First-principles data

Task: estimate the r2SCAN meta-GGA result for Hf₂Ti₄N₃S₃ [C2/c].
Answer: heat of formation -1.73 eV/atom

Q: What does r2SCAN+rVV10 give for Ca₄BiSbN [I4mm]?
A: The heat of formation is -1.16 eV/atom.

Task: estimate the r2SCAN meta-GGA result for TaPd4Cu [C2/m].
Answer: heat of formation -0.34 eV/atom

Task: estimate the r2SCAN+rVV10 result for ordered Rb₀.₅K₀.₅ZnCl₃ [C2/c].
Answer: heat of formation -1.77 eV/atom

Task: estimate the r2SCAN+rVV10 result for K2Cr2TiTe6 [C2/m].
Answer: heat of formation -0.80 eV/atom

Q: What does r2SCAN meta-GGA give for Ti₁₁Fe₄Zn₉ [Cmmm]?
A: The heat of formation is -0.21 eV/atom.

Q: What does r2SCAN meta-GGA give for Li₅TaO₅ [C2/c]?
A: The heat of formation is -2.49 eV/atom.

Q: What does r2SCAN meta-GGA give for UPu₂S₆ [Immm]?
A: The heat of formation is -1.83 eV/atom.

Q: What does r2SCAN meta-GGA give for AlTiN2 [P4/mmm]?
A: The heat of formation is -1.52 eV/atom.

Q: What does r2SCAN meta-GGA give for NbPd₈Zn₂ [C2/m]?
A: The heat of formation is -0.40 eV/atom.

Task: estimate the r2SCAN+rVV10 result for SrMgTe2 [Pnma].
Answer: heat of formation -1.43 eV/atom

Q: What does r2SCAN+rVV10 give for C₈H₁₂O₈Si [P4̄2₁c]?
A: The heat of formation is -0.80 eV/atom.

Q: What does r2SCAN meta-GGA give for Rb₂KMg₂F₇ [I4/mmm]?
A: The heat of formation is -3.46 eV/atom.

Q: What does r2SCAN+rVV10 give for Pa₂OBr₈ [Immm]?
A: The heat of formation is -1.81 eV/atom.

Task: estimate the r2SCAN meta-GGA result for SrNiRhAs2 [I-4m2].
Answer: heat of formation -0.77 eV/atom

Q: What does r2SCAN meta-GGA give for Ru2MoSi [P4/mmm]?
A: The heat of formation is -0.38 eV/atom.